DFT results

Task: estimate the r2SCAN on r2SCAN+rVV10 geometries result for an unsupported MgO(100) film (NaCl structure, Fm-3m, 7 cation layers) (p(3×3), clean surfaces, 1 Sr on Mg sites per 79 Å², dopants in the top cation layer) (remark: not checked against measurements).
Answer: solution energy (taking up rock-salt SrO and giving off rock-salt MgO) 0.185 eV per Sr and vacuum-level step change ΔΔE_vac (doped minus undoped, dopant side minus opposite side) -1.06 eV